Simulation summary

According to r²SCAN, the cadmium palladium telluride Cd15PdTe15 in Pmn2_1, no. 31 has a heat of formation of -0.5 eV per atom.
At the r²SCAN level, the (111) surface of yttrium bismuth oxide Y3BiO6 in Ia-3, no. 206 shows an E_vac − E_VBM of 4.8 eV.
At the r²SCAN level, Cs2Pd9Ge2Si2 in P-62m shows a total magnetic moment per atom of 0.0 μ_B/atom.
According to HSE, yttrium hafnate pyrochlore has a theoretical smallest direct band-gap energy Eg,dir of 4.77 eV and a theoretical Eg (with SOC) of 4.69 eV.
At the r²SCAN level, Nb2CuZn2Al intermetallic in Cmcm, no. 63 shows a heat of formation of -0.3 eV per atom.
According to r²SCAN, ordered In1.5Ga0.5O3 in Cm, no. 8 has a total magnetic moment per atom of 0.0 μ_B/atom.
At the HSE level, the lutetium tantalum oxide Lu3TaO7 in P-1, no. 2 shows a theoretical smallest direct band-gap energy Eg,dir of 5.11 eV.
According to r²SCAN, Ti2Re in P-3m1 has a shear modulus G of 75 GPa and an elastic modulus of 199 GPa.